gas-phase ligand exchange Ir(Me-amd)(CO)2 + Zn(C2H5)2 → Ir(C2H5)(CO)2 + Zn(Me-amd)(C2H5), Me-amd: N,N'-dimethylacetamidinate by ωB97X-D3(BJ) => R_Ir–N (reacting bond in reactant 1) 2.08 Å, MBO(Ir–N) for the reacting bond in the first reactant 1.02, Hirshfeld atomic charge on iridium in reactant 1 0.06 e, length of the reacting Zn–C bond in the second reactant 1.96 Å, Mayer's bond order for the reacting zinc-carbon bond in the second-listed reactant 0.97, Hirshfeld charge at the Zn center of the second reactant 0.48 e